Computed values

[r2SCAN on r2SCAN+rVV10 geometries] bare (0001)-oriented ruthenium surface, Cl atom (bonded to 3 Ru of the surface) of reacted SiMeCl3 (split into CH3Cl2Si (on Ru) and Cl (on Ru)), coverage 0.99 per nm² (remark: other products may be lower): Bader charge of Cl (ground state) = -0.49 e, Bader charge of Cl (with the core hole, counting its charge) = -0.04 e, adsorbate's gain of Bader electrons with the core hole (which overstates the charge transfer) = 0.61
[r2SCAN] amorphous In-Ga mixed oxide with a molar In-to-Ga ratio of 1:1, O atom (bonded to 2 In and 1 Ga; 3.47 Å from the defect) at interstitial H (charge -1; as H on metal; nearest metals Ga at 1.5 Å, In at 1.9 Å, In at 3.1 Å, Ga at 3.2 Å and Ga at 3.2 Å) (remark: not checked against measurements; a learned potential made the glass; usually not the lowest form at this charge; without the cell's charged background, about 0.2 eV higher per unit of positive charge; with the core hole its sign may differ): initial-state O 1s binding-energy shift (relative to its element's mean in the defect-free film) = -0.64 eV, initial-state O 1s binding-energy shift (relative to the same atom without the defect) = -0.17 eV
[DD-PBE0 on HSE06 geometries] quartz (SiO2) (No. 154), boron incorporated on the silicon sublattice paired with magnesium incorporated on the silicon sublattice, charge -2, spin 1/2, about C1 symmetry, nucleus: Si with 4 O at 1.59 to 1.63 Å, 3.09 Å from the atom with the most spin: net spin on the atom (in its Voronoi cell) = -0.001 electrons
[harmonic transition-state theory on r2SCAN+rVV10//rev-vdW-DF2] Ta(NH3)Cl4* → Ta(NH2)Cl4* + H* on the N-terminated ε-TaN(10-11) surface (remark: the same calculation in rev-vdW-DF2 missed its lab check on barriers): log10 of the forward rate constant in s⁻¹ (200 °C) = 2.2, log10 of the forward rate constant in s⁻¹ (300 °C) = 4.1, log10 of the forward rate constant in s⁻¹ (400 °C) = 5.4